First-principles data

[hybrid DFT (HSE06)] NaFeO6Br (P312, no. 149): maximum atom-resolved spin moment = 1.831 Bohr magnetons
[PET-OMAD-S (machine-learned potential)] LuO2 (P-1) (remark: without LO-TO splitting): highest Γ-point phonon frequency = 1023 1/cm
[hybrid DFT (HSE06)] CaSn2Sb (P4/mmm, no. 123), biaxially strained by -4.5% in the (001) plane, cell otherwise fixed: computed band gap = 0.00 eV
[PET-OMAD-S (machine-learned potential)] CdVPd2 (P4/mmm, no. 123) (remark: without LO-TO splitting): highest Γ-point phonon frequency = 253 1/cm
[SevenNet-l3i5 (machine-learned potential)] famatinite Cu3SbS4 (I-42m), +1% uniaxial strain along [100]: total energy per atom referenced to zero strain = 0.183 meV atom⁻¹, axial stress under uniaxial loading (tensile positive) = 0.306 GPa
[DFT (r2SCAN)] Li2ThSnSe4 (P2/m), -1% biaxial strain in the (001) plane: total energy per atom referenced to zero strain = 1.210 meV atom⁻¹, average in-plane normal stress (+ tensile, − compressive) = -0.780 GPa
[DFT (PBEsol)] HfAgZn2 (Fm-3m, no. 225): stiffness matrix element C44 = 64.04 GPa, ν_VRH = 0.349, longitudinal acoustic velocity (polycrystalline average) = 4.053 km/s, transverse sound velocity vt of the polycrystalline aggregate = 1.952 km/s, elastic Debye temperature θD = 259.3 K
[HSE12] TiRhCuSi2 (I-4m2), on the lattice of ZrRhCuSi2: DOS within ~0.2 eV of EF = 0.351 states/eV per atom